Simulation summary

Crystal	Case	Theory	Remark	E(+2/0) − E<sub>V</sub>, with E<sub>V</sub> of amorphous In<sub>2</sub>O<sub>3</sub> [eV]
interstitial O near the interface of amorphous HfO2 on amorphous In2O3	5.0 Å into the amorphous In2O3 from interface 2, bonded to 2 In + 1 O at charge +2, bonded to 3 In at charge -2	r2SCAN meta-GGA	one site in one model; the glass itself may hold the carrier; includes a wider rearrangement of the stack; the defect moves or rebonds away from this site; not converged with the cell's size; its depth differs with its charge; the same calculation in HSE06 missed its lab check	0.74